Q: What does PET-OMAD-S (machine-learned potential) give for AuAg9In2 in Cmmm (remark: without LO-TO splitting)?
A: The highest-frequency Γ mode without LO–TO splitting is 163 cm-1.